Simulation summary

| Compound | Symmetry | System | Theory | Remark | Result |
|---|---|---|---|---|---|
| Dy2Be2GeO7 | P-421m | (101) surface, ending in BeO (out of BeO2) over O (out of BeO2) and DyO, from the bulk band edges | r2SCAN | 4f levels left out | electron affinity 2.20 eV |
| AgCaP | #189 | S at the P position, 2d (1/3, 2/3, z) with z = 0.5 | r2SCAN with HSE06 band edges | - | transition level above valence band (+1/0) 0.15 eV; transition level below conduction band (+1/0) 0.01 eV |
| CO2 | P42/mnm | (001) surface, ending in half a plane of CO2 over CO2 | r2SCAN+rVV10 | - | tensile surface stress averaged over directions 0.0 N/m |
| YTixV1−xO3 (x = 0.75) | #62 | random alloy | HSE06 | - | computed band gap 0.96 eV |
| Ni2Sc3Si3 | #63 | neutral Si vacancy, Wyckoff position 8f (0, 0.12, 0.04), in the Si-rich limit | r2SCAN | - | formation energy 2.92 eV |
| LaTaO4 | Cmc21 | (100) surface, ending in LaTaO4 over LaTaO4 | r2SCAN | - | surface energy 1.18 J/m2 |
| Mg3HgS4 | P-43m | interstitial H, in the growth that favours it most | r2SCAN with HSE06 band edges | further charges may be stable | formation energy with Fermi level in mid gap 1.04 eV |
| GaY (110) | #63 | outermost layer Y, subsurface Ga | r2SCAN | - | work function 2.28 eV |
| WLu2O6 | #13 | Cl at the O position, Wyckoff position 4g (0.35, 0.03, 0.07) | r2SCAN with HSE06 band edges | - | zero phonon line (hole capture at charge 0) 3.85 eV; relaxation energy (hole capture at charge 0) 0.87 eV; mean phonon energy (hole capture at charge 0) 77 meV; lower bound on the Huang Rhys factor (hole capture at charge 0) 11.3; classical barrier to nonradiative capture (hole capture at charge 0) 2.56 eV; emission peak if radiative (hole capture at charge 0) 2.98 eV |
| TiF4 | #62 | Ta at the Ti position, crystallographic site 4c, frac. coords. [0.07, 0.25, 0.14] | r2SCAN+rVV10 with HSE06 band edges | further charges may be stable; Its formation energy is below zero at every Fermi level, so either the crystal takes up this defect in bulk, or a competing phase that would limit it isn't listed | zero phonon line (hole capture at charge 0) 4.81 eV; relaxation energy (hole capture at charge 0) 1.41 eV; mean phonon energy (hole capture at charge 0) 74 meV; lower bound on the Huang Rhys factor (hole capture at charge 0) 19.0; classical barrier to nonradiative capture (hole capture at charge 0) 2.06 eV; emission peak if radiative (hole capture at charge 0) 3.40 eV |
| MgLa2Te4 (101) | #122 | outermost layer a half-occupied layer of La, subsurface Te | r2SCAN+rVV10 | - | mean surface energy 0.54 J/m²; mean tensile surface stress averaged over directions 0.2 N/m |
| SeS (133) | #70 | outermost layer SeS, subsurface SeS and SeS | r2SCAN+rVV10 | - | outer atoms move out from slab middle (S) -0.61 Å; outer atoms move out from slab middle (Se) -0.37 Å |
| monoclinic As2Se3 | #14 | As vacancy, 4e site (0.11, 0.18, 0.49) | r2SCAN+rVV10 with HSE06 band edges | further charges may be stable | transition level above valence band (+1/-1) 0.81 eV; transition level below conduction band (+1/-1) 1.19 eV; transition level above valence band (-1/-3) 1.56 eV; transition level below conduction band (-1/-3) 0.44 eV |
| LuBiRu2O7 | #227 | random alloy | r2SCAN | - | mean sizes of spin moments in atomic spheres (Ru) 1.05 μB |
| RhLaSi3 (101) | #107 | outermost layer Si, subsurface Si and Rh | r2SCAN | - | work function 4.87 eV |
| TaAlCaO5 | #15 | Al vacancy | r2SCAN with HSE06 band edges | - | emission width at 300 K (electron capture at charge -2) 0.80 eV |
| GaCd2AgTe4 (001) | #121 | outermost layer a half-occupied layer of Cd, subsurface 2 Te, from the bulk band edges | HSE06 | - | electron affinity 3.94 eV |
| TaO2 | #88 | O and Ta on each other's sites, charge: 0 | r2SCAN | ends as another defect, in which an exchanged atom lies far from the site that it was given | energy to exchange two nearby atoms 6.15 eV |
| ZnSmCsTe3 (011) | #63 | outermost layer Zn, subsurface 2 Te | r2SCAN+rVV10 | - | outer atoms move out from slab middle (Zn) -0.47 Å |
| Ba2GaSnAs | P21/m | (001) surface, ending in Ba over Sn | r2SCAN+rVV10 | - | surface energy 0.59 J/m2 |
| SrMg3SiN4 | I41/a | Al on Si's site | r2SCAN with HSE06 band edges | further charges may be stable | transition level above valence band (0/-1) 0.60 eV; transition level below conduction band (0/-1) 3.16 eV |
| Ag2SiSe3 | #14 | Se-on-Si antisite | r2SCAN with HSE06 band edges | further charges may be stable | emission width at 300 K (hole capture at charge -1) 0.33 eV |
| hexagonal La2O3 | P-3m1 | Ge on La's site next to Y on La's site | PBE0 | Ge_La–Y_La(-1) has rearranged away from the named sites; the host may rearrange around Ge_La–Y_La(-1) | binding energy (positive if they attract) (Ge_La(-1) + Y_La(0) → Ge_La–Y_La(-1)) 0.12 eV |
| SnNiTeO6 (0001) | #163 | outermost layer a half-occupied layer of Sn, subsurface 3 O | r2SCAN+U | - | filled surface states above valence top 0.48 eV; empty surface states below conduction bottom 0.21 eV; tensile surface stress averaged over directions 0.6 N/m |
| CsOH·3H2O | #14 | interstitial Li | HSE06 | further charges may be stable | transition level above valence band (+1/0) 6.39 eV; transition level below conduction band (+1/0) 0.12 eV |
| half-Heusler PtErSb (100) | - | outermost layer Pt, subsurface ErSb, from the bulk band edges | HSE06 | 4f levels left out | electron affinity 3.55 eV |
| Ta2ZnSr3O9 (10-11) | #164 | outermost layer a half-occupied layer of ZnO2, subsurface SrO, from the bulk band edges | r2SCAN | - | electron affinity 2.08 eV |
| Zn4P6ON12 | #217 | Al at the Zn position | r2SCAN with HSE06 band edges | - | transition level above valence band (+1/0) 3.70 eV; transition level below conduction band (+1/0) 0.93 eV; transition level above valence band (0/-1) 3.75 eV; transition level below conduction band (0/-1) 0.89 eV |
| MgO | #225 | Li at the Mg position complexed with Na at the Mg position | HSE06 | shallow levels aren't counted | highest stable charge 0 e; lowest stable charge -2 e |
| PtSm2BaO5 | #127 | interstitial O | r2SCAN with HSE06 band edges | further charges may be stable | zero phonon line (electron capture at charge 0) 2.40 eV; relaxation energy (electron capture at charge 0) 0.86 eV; mean phonon energy (electron capture at charge 0) 64 meV; lower bound on the Huang Rhys factor (electron capture at charge 0) 13.3; classical barrier to nonradiative capture (electron capture at charge 0) 0.69 eV; emission peak if radiative (electron capture at charge 0) 1.54 eV |
| LaAsO4 | #88 | interstitial O | r2SCAN with HSE06 band edges | - | zero phonon line (hole capture at charge -1) 3.53 eV; relaxation energy (hole capture at charge -1) 2.74 eV |
| Ag3CuO2 | R-3m | (02-21) surface, ending in O over Ag3Cu | r2SCAN | - | tensile surface stress averaged over directions 0.5 N/m |